r2SCAN run on intermetallic Zr₅Sn₄ (space group P6₃/mcm, #193) finished: ε″ (interband, 0.5 eV) = 34, ε″ (interband, 0.75 eV) = 34, ε″ (interband, 1 eV) = 26, ε″ (interband, 1.25 eV) = 23, ε″ (interband, 1.5 eV) = 22, ε″ (interband, 2 eV) = 20
r2SCAN run on intermetallic PaRu₃Ga₂ (space group P3̄m1, #164) finished: mean imaginary part of the interband dielectric function from 800 to 2500 nm = 23
r2SCAN run on Mn₂BaAsN₂ (space group P1̄, #2) finished: atomic volume = 19.6 A^3/atom
r2SCAN run on SrMg3Zn (space group P21/m) finished: average atomic basin volume of strontium from Bader analysis = 22.2 Å³, average atomic basin volume of magnesium from Bader analysis = 20.9 Å³, average atomic basin volume of zinc from Bader analysis = 44.2 Å³